HSE06 gives the point defect Si$_\text{N}$ in wurtzite GaN (charge 0, spin 1/2, about C1 symmetry, nucleus: Ga with 3 N at 1.95 Å and 1 Si at 2.22 Å, 2.22 Å from the atom with the most spin) (remark: the isotropic part lacks core polarization) a principal ⁶⁹Ga hyperfine value (smallest in size) of -56.6 MHz, a principal ⁶⁹Ga hyperfine value (middle in size) of -59.1 MHz and a principal ⁶⁹Ga hyperfine value (largest in size) of -64.0 MHz.